Q: What does r2SCAN on r2SCAN+rVV10 geometries give for Ge-substituted 2H-WSe2 (P63/mmc, 2.08% of Se replaced, N_Ge = 6.7×10²⁰ cm⁻³) (bulk layered structure, periodically repeated neutral impurities, r2SCAN+rVV10 lattice of the pure host, spin-orbit coupling not included) (remark: not checked against measurements)?
A: The energy of the conduction valley at 0.25 of the way from K to H relative to the band edge in the undoped host is 0.255 eV, the doped-minus-undoped energy of the conduction valley at 0.25 of the way from K to H relative to the conduction band edge is -0.011 eV and the K valley depth below the valence band maximum (undoped host) is 0.224 eV.

Task: estimate the r2SCAN on r2SCAN+rVV10 geometries result for 2H-WS2 (P63/mmc) with Zr on 4.17% of the W sites (7.7×10²⁰ cm⁻³) (bulk layered crystal, periodic array of neutral dopants, at the undoped r2SCAN+rVV10 lattice, no spin-orbit coupling) (remark: not checked against measurements; its carriers just fill a band of the ordered array, and might be free in a random alloy).
Answer: energy of the conduction valley at 0.25 of the way from K to H relative to the band edge in the undoped host 0.168 eV and doped-minus-undoped energy of the conduction valley at 0.25 of the way from K to H relative to the conduction band edge 0.029 eV